Calculated properties

HSE gives a tellurium dopant on an iodine site (Te_I) in orthorhombic CsH₂I [Pmmn, orthorhombic] (1-in-8 replacement) (remark: doubtful: it includes the strain energy of another functional's geometry) a substitution energy of 2.40 eV.
PET-OMAD-S (machine-learned potential) gives monoclinic Lu₄ScLa₃S₁₂ [Pm, monoclinic] a transverse elastic wave velocity in the polycrystal of 1.755 km s⁻¹ and a Debye characteristic temperature from elastic data of 207.2 K.
LDA gives a neutral vacant yttrium site (Va_Y) (site 1 of 2) in tetragonal BiSn₅Y₈ [I4̄, tetragonal] (28 atoms/cell) a density of electronic states g(E) within roughly 0.4 eV on either side of the Fermi level of 0.488 states/eV per atom.
GGA-PBEsol gives a neutral vacant silicon site (Va_Si) (next to 3 Mo, 6 Si, 2 Ti and 1 Zr) in orthorhombic Mo₂TiZrSi₄ [Pmm2, orthorhombic] (32-atom simulation cell, with respect to the elemental phases) a formation energy E_f of 2.99 eV.
GGA-PBEsol predicts that a copper dopant on a rhodium site (Cu_Rh) in tetragonal GaZn₂Rh [P4/mmm, tetragonal] (1-in-8 replacement) has a density of electronic states g(E) within roughly 0.4 eV on either side of the Fermi level of 0.352 states/eV per atom.
BEEF-vdW gives Cd substituting for Ga (2-fold site) in CoGa5 [I4/mcm] (1 in 20) a density of electronic states g(E) within roughly 0.4 eV on either side of the Fermi level of 0.491 states/eV per atom.
MS-PBEl predicts that the tetragonal GaFe₅V₄ (110) surface [P4/mmm, tetragonal] (6.0 Å thick) (remark: doubtful) has a net magnetization of 0.16 Bohr magnetons per atom.
HSE gives neutral silicon on the tin site (Si_Sn) (site 1 of 7) in triclinic Sn₇SiGe₈ [P1, triclinic] (32 atoms/cell) a calculated occupied-unoccupied gap of 0.146 eV.